Simulation summary

With HSE06 on r2SCAN geometries, we obtain for heavily Mn-doped 4H-SiC (P6_3mc) with 6.25% substitution on the Si sublattice (3.0×10²¹ cm⁻³) (periodically repeated neutral dopants, k site coordinated by 4 C, r2SCAN lattice constants of the pristine host, site symmetry 3m, no SOC) (remark: not checked against measurements; another form is close in energy, and other methods may prefer it) an average position of the lowest minority-spin Mn d state in the conduction band above E_VBM of 4.36 eV, a bottom of the lowest minority-spin Mn d level in the conduction band, above the valence band edge of 3.20 eV, an upper edge of the lowest minority-spin Mn d band in the conduction band, above the VBM of 5.39 eV, a percent occupancy of the lowest minority-spin Mn d resonant level in the conduction band of 0.0 % and a Mn-projected weight of the lowest spin-minority Mn d state in the conduction band of 63 %.